Computed values

* O(ads) on the Cu (111) facet, the most weakly bound atom of an adsorbed layer of 9.9 O atoms/nm² (5 per cell), with the others left on the surface, most stable site: rev-vdW-DF2 (remark: the layer reconstructs the surface, and other reconstructions may be lower; metastable, as a structure with a displaced host atom lies over 1 eV lower) height h of O above the top atoms of the bare surface 1.07 angstrom, d_min(O–Cu) 1.83 angstrom, d(O–O) to the nearest other atom of the adlayer 2.54 angstrom, net charge on oxygen (Bader partitioning) -0.84 e